DFT results

## Cd<sub>6</sub>SnO<sub>8</sub> [Fm-3m], neutral native oxygen interstitial (O<sub>i</sub>), 30-atom cell, from the pure elements
DFT (r2SCAN) results
ΔE<sub>f</sub>: 1.60 eV